First-principles data

BaMoW2Se3 in P21/m | vdW-DF-cx (remark: doubtful: it includes the strain energy of another functional's geometry) | energy of mixing from BaMo3Se3 and BaW3Se3 in the P63/m structure: -1.270 meV/atom